Computed values

| Crystal | Method | Net Bader charge on the adsorbate [e] | Work function change on adsorption (one adsorbate per 1.07 nm²) [eV] | Highest harmonic wavenumber of the adsorbate [cm-1] |
|---|---|---|---|---|
| Al(CH3)2ClF adspecies on the Al termination of RuAl(100) | rev-vdW-DF2 | -1.01 | 0.46 | 3002 |